DFT results

Formula	Case	Functional	Remark	Result
am-InGaZnO4	O atom (bonded to 1 In, 1 Ga and 2 Zn at 1.85 to 2.44 Å), quenched sample no. 3, free of defects	r2SCAN	such values missed their lab check; a learned potential made the glass	NQCC C_Q for ¹⁷O 3.48 MHz; electric-field-gradient (EFG) asymmetry η 0.40
amorphous In-Ga-Zn oxide (In:Ga:Zn = 1:1:2)	O atom (bonded to 1 In, 1 Ga and 1 Zn; 1.75 Å from the defect) at interstitial H (charge +1; as a hydroxyl; nearest metals Zn at 2.6 Å, In at 2.6 Å, In at 2.8 Å, Zn at 2.8 Å and Ga at 3.0 Å)	LAK on r2SCAN geometries	such values missed their lab check; a learned potential made the glass	NQCC C_Q for ¹⁷O 2.97 MHz